PBE+D3(BJ) predicts that rhombohedral BiSbI6 in R3 has a mean atomic volume of 41.3 Å3/atom. MACE-MPA-0 (machine-learned potential) predicts that oxygen incorporated on the bromine sublattice in trigonal ordered CdCl1.5Br0.5 in P3m1 (1 in 4) (remark: doubtful: it includes the strain energy of another functional's geometry) has a ΔE_sub of 1.08 eV.